Calculated properties

monoclinic MnZn₄OS₄ (Cm, no. 8) was studied in r2SCAN shifted to the HSE06 gap, where its refractive index at 589 nm (nearly perpendicular to the ac plane) equals 2.39, its refractive index at 589 nm (at 20° from a) equals 2.40 and its refractive index at 589 nm (at 50° from c) equals 2.43.